Calculated properties

Task: estimate the HSE06-D3(BJ)//r2SCAN+rVV10 result for the reaction Si2H6 → SiH2(SiH3)* + H* on amorphous HfO2 with 6.7 OH per nm² (1.19 nm² cell) (remark: r2SCAN+rVV10 missed its lab check on barriers; a lower path may exist; one patch of a glass that a learned potential made; other bonds change too; the saddle may be that of another motion).
Answer: barrier height measured from the adsorbed state 0.88 eV and transition-state energy referenced to the reactants at infinite separation 0.09 eV

Task: estimate the RPBE//r2SCAN+rVV10 result for the reaction O-H* + Ru(cymene)(chd) → O-Ru(cymene)(chd·H)* (Ru(cymene)(chd) = (1,3-cyclohexadiene)(p-cymene)ruthenium) on O-terminated TiN(111) with 1 ML O on the sites of the next N layer and H on 1/3 of the O atoms (surface cell area 0.93 nm²) (remark: r2SCAN+rVV10 missed its lab check on barriers; a higher saddle may lie on the way; crowded by its periodic images).
Answer: barrier height measured from the adsorbed state 1.93 eV and transition-state energy referenced to the reactants at infinite separation 2.30 eV

Q: What does rev-vdW-DF2//r2SCAN+rVV10 give for the reaction C4H11O3Si* + H2 → Si(nBu)(OH)3 + H* at a full inhibitor layer of butyltrihydroxysilane (bound by Si(nBu)(OH)3 → SiC4H11O3* + H*; 2.8 per nm²) on methylated amorphous SiO<sub>2</sub> with 2.8 Si-CH<sub>3</sub>/nm² and 1.4 OH/nm² (model of SiOCH) (surface cell area 1.45 nm²) (remark: r2SCAN+rVV10 missed its lab check on layers' densities and losses; one patch of a glass that a learned potential made; the slab may have a lower form)?
A: The barrier height measured from the adsorbed state is 2.61 eV, the transition-state energy referenced to the reactants at infinite separation is 2.51 eV, the reaction energy to the adsorbed products, relative to the separated reactants is 1.38 eV, the E(separated products) − E(separated reactants) is 2.27 eV and the desorption energy E<sub>des</sub> of the gas-phase product is 0.90 eV.

Task: estimate the r2SCAN+rVV10 result for the reaction Ru(dmbd)(CO)3 → Ru(dmbd)(CO)2* + CO* (Ru(dmbd)(CO)3 = tricarbonyl(2,3-dimethylbutadiene)ruthenium) on Ru(0001) precovered with one monolayer of H in threefold fcc hollows (surface cell area 1.01 nm²) (remark: this method missed its lab check on barriers; the saddle may be that of another motion).
Answer: barrier height measured from the adsorbed state 0.90 eV and transition-state energy referenced to the reactants at infinite separation 0.21 eV